formula, symmetry, case, functional, remark, result
Al4 As6 Ga1 In1, Pm, "neutral Ga-on-Al antisite defect (site 2 of 4), calculated in a cell of 24 atoms", HSE06, -, calculated largest energy gap near the Fermi level 1.758 eV; calculated HOMO-LUMO energy gap ΔEHL 1.758 eV
NdPt, Cmcm, -, HSE06, -, calculated bandgap 0.00 eV
L12 Pt₃Al, -, -, WC, -, "near-Fermi-level density of states (DOS, window half-width ≈ 0.4 eV) 0.598 states/eV per atom"
Ag2 Cu2 Ni1 Pd7, P1, -, r²SCAN, doubtful: it includes the strain energy of another functional's geometry, Pd₄CuAg–Ni₄CuAg mixing energy (C2/m endmembers as reference) -8.004 meV atom⁻¹